Simulation summary

crystal  system  functional  ΔH_sol(Bi on Mo site) [eV]  solution energy of Bi on the Mo site at saturation [eV]  misfit volume of substitutional bismuth on the molybdenum sublattice [Å³]
Mo  dilute Bi impurity  r2SCAN  2.30  2.30  6.8